An In atom (bonded to 6 O; to 5 O without the defect; 3.02 Å from the defect) at interstitial H (charge -1; as a hydroxyl; nearest metals In at 2.6 Å, Zn at 2.6 Å, Ga at 2.7 Å, Ga at 2.8 Å and In at 3.0 Å) in amorphous InGaZnO4 was studied in HSE06 on r²SCAN geometries (remark: such values missed their lab check, which had only other elements; a learned potential made the glass; metals trap two of the electrons, and in HSE06 such forms are almost never as stable as charge +1; includes a lasting rearrangement of the glass), where its indium-115 quadrupolar coupling C_Q equals -337 MHz.
An In atom (bonded to 6 O; to 5 O without the defect; 3.45 Å from the defect) at interstitial H (charge -1; as H on metal; nearest metals Zn at 1.7 Å, Zn at 1.7 Å, In at 3.0 Å, In at 3.2 Å and Ga at 3.3 Å) in a-In–Ga–Zn–O with cation ratio In:Ga:Zn = 3:1:2 was studied in r²SCAN (remark: such values missed their lab check, which had only other elements; a learned potential made the glass; the structure isn't a minimum in HSE06; usually not the lowest form at this charge; includes a lasting rearrangement of the glass), where its indium-115 quadrupolar coupling C_Q equals 85 MHz and its η_Q equals 0.11.
Within LAK on r²SCAN geometries, an In atom (bonded to 6 O; 2.73 Å from the defect) at interstitial H (charge +1; as a hydroxyl; nearest metals In at 2.6 Å, In at 2.7 Å, Zn at 2.9 Å, In at 2.9 Å and In at 3.1 Å) in a-In–Ga–Zn–O with cation ratio In:Ga:Zn = 3:1:1 (remark: such values missed their lab check, which had only other elements; a learned potential made the glass) is found to have an indium-115 quadrupolar coupling C_Q of -232 MHz.
Within HSE06 on r²SCAN geometries, an In atom (bonded to 5 O; 3.80 Å from the defect) at interstitial H (charge +1; as a hydroxyl; nearest metals In at 2.7 Å, In at 2.7 Å, In at 2.8 Å, In at 3.1 Å and In at 3.3 Å) in amorphous In2O3 (remark: such values missed their lab check, which had only other elements; a learned potential made the glass; includes a lasting rearrangement of the glass) is found to have an indium-115 quadrupolar coupling C_Q of -121 MHz.
Within LAK on r²SCAN geometries, an In atom (bonded to 5 O; to 6 O without the defect; 2.61 Å from the defect) at an O vacancy holding two H (charge 0; as two H on metals; the missing O was bonded to 3 In and 1 Zn; nearest metals In at 1.9 Å, In at 2.5 Å, In at 2.5 Å, Zn at 2.6 Å and In at 3.6 Å) in amorphous In-Ga-Zn oxide (In:Ga:Zn = 5:1:3) (remark: such values missed their lab check, which had only other elements; a learned potential made the glass) is found to have an indium-115 quadrupolar coupling C_Q of -271 MHz.
An In atom (with a share of the trapped electrons; neighbours O at 2.14, 2.17, 2.20 and 2.32 Å; nearest metal In at 3.04 Å; 5.16 Å from the defect) at interstitial H (charge -1; as a hydroxyl; nearest metals In at 2.4 Å, Ga at 2.5 Å, In at 2.5 Å, In at 2.7 Å and Ga at 3.0 Å) in In-Ga-O in the amorphous phase (In:Ga at. ratio 1:1) was studied in HSE06 on r²SCAN geometries (remark: such values missed their lab check, which had only other elements; a learned potential made the glass; metals trap two of the electrons, and in HSE06 such forms are almost never as stable as charge +1; includes a lasting rearrangement of the glass), where its indium-115 quadrupolar coupling C_Q equals 355 MHz and its η_Q equals 0.19.
An In atom (bonded to 6 O at 2.09 to 2.43 Å) in a-In–Ga–Zn–O with cation ratio In:Ga:Zn = 10:1:1 (non-defective cell, melt-quench realization 2) was studied in r²SCAN with semicore states (remark: such values missed their lab check, which had only other elements; a learned potential made the glass), where its indium-115 quadrupolar coupling C_Q equals 199 MHz.
Within LAK on r²SCAN geometries, an In atom (with a share of the trapped electrons; neighbours O at 2.12, 2.15, 2.22 and 2.23 Å; nearest metal In at 3.11 Å; 2.85 Å from the defect) at interstitial H (charge -1; as a hydroxyl; nearest metals In at 2.6 Å, In at 2.7 Å, In at 2.8 Å, In at 2.9 Å and In at 2.9 Å) in In-Zn-O in the amorphous phase (In:Zn at. ratio 5:1) (remark: such values missed their lab check, which had only other elements; a learned potential made the glass; it may ionize in a larger cell; metals trap two of the electrons, and in HSE06 such forms are almost never as stable as charge +1; includes a lasting rearrangement of the glass) is found to have an indium-115 quadrupolar coupling C_Q of 199 MHz and a η_Q of 0.66.
Within LAK on r²SCAN geometries, an In atom (bonded to 6 O; 3.84 Å from the defect) at an O vacancy (charge +2; the missing O was bonded to 1 In and 2 Ga; nearest metals In at 2.0 Å, Ga at 2.6 Å, Ga at 2.7 Å, Zn at 3.1 Å and Zn at 3.3 Å) in a-In–Ga–Zn–O with cation ratio In:Ga:Zn = 2:1:1 (remark: such values missed their lab check, which had only other elements; a learned potential made the glass; the sign means little, as η is near 1) is found to have an indium-115 quadrupolar coupling C_Q of 237 MHz.
Within r²SCAN, an In atom (with a share of the trapped electrons; neighbours O at 2.06, 2.11, 2.22 and 2.36 Å; nearest metal In at 2.72 Å; 3.79 Å from the defect) at interstitial H (charge -1; as a hydroxyl; nearest metals Zn at 2.4 Å, Ga at 2.5 Å, Zn at 3.0 Å, In at 3.2 Å and Ga at 3.3 Å) in a-In–Ga–Zn–O with cation ratio In:Ga:Zn = 4:2:3 (remark: such values missed their lab check, which had only other elements; a learned potential made the glass; it may ionize in a larger cell; metals trap two of the electrons, and in HSE06 such forms are almost never as stable as charge +1; includes a lasting rearrangement of the glass) is found to have an indium-115 quadrupolar coupling C_Q of -218 MHz and a η_Q of 0.72.
Within r²SCAN, an In atom (bonded to 5 O at 2.01 to 2.23 Å) in In-Ga-O in the amorphous phase (In:Ga at. ratio 3:1) (non-defective cell, melt-quench realization 4) (remark: such values missed their lab check, which had only other elements; a learned potential made the glass) is found to have an indium-115 quadrupolar coupling C_Q of -287 MHz and a η_Q of 0.40.
Within HSE06 on r²SCAN geometries, an In atom (bonded to 6 O; 3.18 Å from the defect) at an O vacancy holding one H (charge -1; as H on metal; the missing O was bonded to 1 In, 2 Ga and 1 Zn; nearest metals Ga at 1.8 Å, In at 2.0 Å, In at 2.2 Å, Zn at 2.5 Å and In at 3.2 Å) in a-In–Ga–Zn–O with cation ratio In:Ga:Zn = 1:2:1 (remark: such values missed their lab check, which had only other elements; a learned potential made the glass; the structure isn't a minimum in HSE06; metals trap two of the electrons, and in HSE06 such forms are almost never as stable as charge +1) is found to have an indium-115 quadrupolar coupling C_Q of -277 MHz.
Within HSE06 on r²SCAN geometries, an In atom (bonded to 6 O; 2.54 Å from the defect) at interstitial H (charge -1; as H on metal; nearest metals Zn at 1.7 Å, Zn at 1.9 Å, In at 2.5 Å, Zn at 2.6 Å and Zn at 2.7 Å) in In-Zn-O in the amorphous phase (In:Zn at. ratio 1:5) (remark: such values missed their lab check, which had only other elements; a learned potential made the glass; usually not the lowest form at this charge) is found to have an indium-115 quadrupolar coupling C_Q of 123 MHz.
Within r²SCAN, an In atom (bonded to 6 O; 3.49 Å from the defect) at interstitial H (charge -1; as H on metal; nearest metals Ga at 1.6 Å, In at 1.9 Å, Ga at 2.7 Å, Zn at 3.1 Å and Ga at 3.2 Å) in amorphous In-Ga-Zn oxide (In:Ga:Zn = 2:2:1) (remark: such values missed their lab check, which had only other elements; a learned potential made the glass; usually not the lowest form at this charge) is found to have an indium-115 quadrupolar coupling C_Q of -190 MHz and a η_Q of 0.67.
An In atom (bonded to 6 O; 3.90 Å from the defect) at interstitial H (charge -1; as H on metal; nearest metals In at 1.8 Å, In at 2.1 Å, Ga at 2.9 Å, In at 3.0 Å and Ga at 3.4 Å) in a-In–Ga–Zn–O with cation ratio In:Ga:Zn = 2:3:1 was studied in HSE06 on r²SCAN geometries (remark: such values missed their lab check, which had only other elements; a learned potential made the glass; usually not the lowest form at this charge; the sign means little, as η is near 1), where its indium-115 quadrupolar coupling C_Q equals -246 MHz.
An In atom (neighbours O at 2.08, 2.15, 2.18, 2.22, 2.29 and 2.34 Å; nearest metal In at 3.23 Å; 3.3 Å from the defect) at an O vacancy (charge +2; the missing O was bonded to 3 In and 1 Zn; nearest metals Zn at 1.9 Å, In at 2.1 Å, In at 2.4 Å, In at 2.9 Å and In at 3.3 Å) in In-Zn-O in the amorphous phase (In:Zn at. ratio 2:1) was studied in r²SCAN (remark: such values missed their lab check, which had only other elements; a learned potential made the glass; includes a lasting rearrangement of the glass), where its indium-115 quadrupolar coupling C_Q equals -210 MHz and its η_Q equals 0.67.
An In atom (bonded to 5 O at 2.05 to 2.13 Å) in In-Ga-O in the amorphous phase (In:Ga at. ratio 2:1) (non-defective cell, melt-quench realization 2) was studied in r²SCAN with semicore states (remark: such values missed their lab check, which had only other elements; a learned potential made the glass), where its indium-115 quadrupolar coupling C_Q equals 274 MHz.